First-principles data

indium sulfide (space group R-3m, No. 166), two-dimensional (2D) nanosheet, 3 layers by PBE+D3(BJ) -> E_vac − E_VBM 6.6 eV
GaAl2As3 (100) (space group Imm2, No. 44), 8.0 Å film by DFT-PBEsol -> E_vac − E_VBM 5.3 eV
galena (lead sulfide), (110) surface plane, 10.6 Å film by DFT-PBE -> E_vac − E_VBM 4.3 eV [expt.: PbS (Fm-3m): ionisation energy = 5 eV (photoemission threshold)]
Hf2ZrS6 (space group R-3, No. 148), two-dimensional (2D) nanosheet, 2 layers by DFT (LDA) -> E_vac − E_VBM 6.3 eV
SnSi2CGe2 (space group Imm2), (100) surface, 3.8 Å film by DFT-PBEsol -> E_vac − E_VBM 4.9 eV
Y2O3 (space group P-421c), (001) surface, 8.8 Å film by DFT-PBEsol -> E_vac − E_VBM 4.1 eV
wurtzite magnesium selenide (10-10), 7.3 Å film by r²SCAN+D3(BJ) -> E_vac − E_VBM 6.6 eV
wurtzite silicon carbide (10-10), 5.3 Å film, hydrogen-capped by DFT-PBEsol -> E_vac − E_VBM 5.0 eV
α-quartz silica (0001), 9.1 Å film by WC -> E_vac − E_VBM 8.4 eV [expt.: SiO2 (amorphous): ionisation energy = 9.4 eV]
Al2CS (space group R3m), (11-20) surface, 8.7 Å film by DFT-PBE -> E_vac − E_VBM 4.6 eV
ordered Hf0.5Ti0.5O2 (110) (space group I4_1md, No. 109), 7.1 Å film by DFT-PBEsol -> E_vac − E_VBM 7.6 eV
Pb3Cd2Se5 (010) (space group C2/m, No. 12), 9.0 Å film by DFT-PBEsol -> E_vac − E_VBM 4.6 eV